DFT results

In3Al2PAs4 [Imm2], Sn substituting for As (site 4 of 4), 1 in 20; r2SCAN meta-GGA (remark: doubtful: the moment doesn't fit the electron count, so bands are partly filled on this k-mesh); calculated widest gap near the Fermi level: 0.748 eV; calculated gap between filled and empty levels: 0.000 eV
tin phosphide (Sn3P4) [No. 166], (11-20) slab, 8.2 Å thin film; r2SCAN meta-GGA; mean distance to the nearest neighbour: 2.361 Å; distance between the film's outermost nuclei: 6.934 Å; shortest distance between two atoms: 2.192 Å
Hf3Zr2C5 [I4/mmm], (110) surface, 9.3 Å film; HISS (remark: doubtful: it includes the strain energy of another functional's geometry); surface energy: 1.89 J/m²
nickel gold telluride (Ni3Au3Te8) [No. 166], Bi substitutional on Au (BiAu) (6-fold site), site fraction 1/6; SOGGA; substitution energy: 0.46 eV
Ta-W-Co compound Ta2WCo9 [No. 123], neutral Ta monovacancy (VTa), 48-atom host supercell; GAM; spin polarisation near the Fermi level: -73.93 %; largest spin moment on one atom: 1.261 μB
Nb-V-Fe compound Nb2VFe [No. 123]; r2SCAN meta-GGA (remark: doubtful: it includes the strain energy of another functional's geometry); energy of mixing from Nb3Fe and V3Fe in the P4/mmm structure: 77.75 meV/atom
Pb2CdO2I2 [C2/m]; r2SCAN meta-GGA (remark: doubtful: it includes the strain energy of another functional's geometry); formation energy: -1.16 eV per atom
yttrium cobalt aluminum carbide (YCo2AlC) [No. 63], (100) slab, 7.6 Å thin film; DFT-LDA; density of states within about 0.2 eV of the Fermi level: 0.789 states/eV per atom
perovskite LaLuO3, Ti substitutional on Lu (TiLu), site fraction 1/8; GGA-PBEsol; net spin moment of the cell: 1 μB; largest spin moment on one atom: 0.604 μB
hafnium cobalt boride (Hf2Co6B) [No. 123]; GGA-PBEsol; density of states within about 0.4 eV of the Fermi level: 0.906 states/eV per atom; spin polarisation near the Fermi level: -37.36 %; largest spin moment on one atom: 0.650 μB
vanadium molybdenum tantalum sulfide (VMo2TaS8) [No. 25], W substitutional on Mo (W_Mo) (site 2 of 2), site fraction 1/4; DFT-LDA (remark: doubtful: it includes the strain energy of another functional's geometry); substitution energy: 0.25 eV
Pd-In-Al compound Pd2InAl [No. 123], (110) slab, 8.6 Å thin film; HISS (remark: doubtful: it includes the strain energy of another functional's geometry); surface energy: 1.20 J/m²
Co-Ga compound Co8Ga [No. 139]; PET-OMat-S (machine-learned potential); bulk modulus: 169 GPa
IrSF [P3m1]; HSE06+D3(BJ); calculated smallest direct gap: 3.177 eV
Y-Au-Zn compound YAu4Zn3 [No. 166], Sc substitutional on Y (ScY), site fraction 1/4; HSE06 hybrid DFT; substitution energy: 0.56 eV
copper molybdenum oxide (CuMoO4) [No. 63]; r²SCAN+rVV10 (remark: doubtful); electron effective mass: 3.92 electron masses
YInO3 [Pnma], (001) surface, 5.5 Å film; HISS (remark: doubtful: it includes the strain energy of another functional's geometry); surface energy: 1.48 J/m²
CaMgSb2 [Pmmn], (100) surface, 4.4 Å film; vdW-DF-cx; ionization energy: 4.12 eV
Ge6SSe4Te [No. 156], neutral Se-on-Ge antisite defect (SeGe) (site 6 of 6), 48-atom host supercell; N12 (remark: doubtful: the moment doesn't fit the electron count, so bands are partly filled on this k-mesh); net spin moment of the cell: 1.581 μB; largest spin moment on one atom: 0.692 μB
strontium iridium aluminum germanide (Sr2Ir4AlGe3) [No. 115], neutral Ir monovacancy (VIr) (site 1 of 3), 30 atoms per supercell, pure elements as reference; HSE06 hybrid DFT (remark: doubtful: it includes the strain energy of another functional's geometry); formation energy: 2.04 eV
BeSeTe2Zn2(11-20) [No. 156], 10.2 Å thin film; HSE06 hybrid DFT; surface energy: 0.28 J/m²
La-Pd-Pt-Al compound La2Pd5Pt3Al6 [No. 6]; r2SCAN meta-GGA; density of states within about 0.4 eV of the Fermi level: 0.430 states/eV per atom; energy of mixing from LaPt4Al3 and LaPd4Al3 in the R-3m structure: 35.77 meV/atom
NaNiO2 [Pmmn], (010) surface, 11.3 Å film; BEEF-vdW; density of states within about 0.2 eV of the Fermi level: 0.273 states/eV per atom
body-centered cubic V(111), 12.0 Å thin film; r2SCAN meta-GGA; work function: 3.84 eV; vs lab value: V (Im-3m): work function = 4.1 eV (W0 in W = W0 + alpha T, extrapolated to 0 K, thermionic emission)
Sr-Ta-Ir compound SrTaIr [No. 129], (100) slab, 11.3 Å thin film; vdW-DF2 (remark: doubtful: it includes the strain energy of another functional's geometry); surface energy: 1.29 J/m²
Pt-Sn compound Pt2Sn [No. 139], (100) slab, 5.9 Å thin film; GGA-PBEsol; density of states within about 0.2 eV of the Fermi level: 0.587 states/eV per atom
Hf4S2Se5Te [No. 156], neutral S monovacancy (VS) (site 1 of 2), 48-atom host supercell; r²SCAN+D3(BJ); density of states within about 0.4 eV of the Fermi level: 0.223 states/eV per atom
Al2BGaInSb5 [No. 8]; PET-MAD-S 1.6 (machine-learned potential); longitudinal speed of sound in a polycrystal: 4.338 km/s; transverse speed of sound in a polycrystal: 2.475 km/s; elastic Debye temperature: 270.6 K
Ta4GaC3 [P63/mmc], N substituting for C (site 1 of 2), 16.7% N; TM; density of states within about 0.4 eV of the Fermi level: 0.316 states/eV per atom
ClFeMoO4 [No. 129], 2D form, 2 ML; optB88-vdW (remark: not the ground state); ionization energy: 7.70 eV
hafnium zirconium tantalum nitride (Hf3Zr4TaN8) [No. 166]; vdW-DF2; density of states within about 0.4 eV of the Fermi level: 0.333 states/eV per atom
Ti-Co-Al compound Ti5Co4Al [No. 123]; r2SCAN meta-GGA (remark: doubtful: it relaxed to a cell whose proportions differ from the given one's by over 8%); density of states within about 0.2 eV of the Fermi level: 0.537 states/eV per atom; spin polarisation near the Fermi level: 62.03 %; shear modulus (Hill average): 80.45 GPa; Young's modulus (Hill average): 204.6 GPa; elastic constant C11: 244.5 GPa; elastic constant C12: 92.52 GPa